Bi4Y5S (space group I4/m, #87), neutral missing yttrium atom (next to 4 Bi and 2 S), 30 atoms per supercell; r²SCAN; density of states within about 0.4 eV of the Fermi energy: 0.180 states/eV per atom
La3Rh2CuIn3 (space group P-62m); PET-OMAD-S (machine-learned potential); polycrystalline shear modulus in the Voigt-Reuss-Hill approximation: 21.87 GPa; polycrystalline Young's modulus (Hill): 59.86 GPa; elastic stiffness c11: 97.76 GPa; elastic stiffness c12: 55.72 GPa; elastic stiffness c13: 72.66 GPa; elastic stiffness c33: 88.09 GPa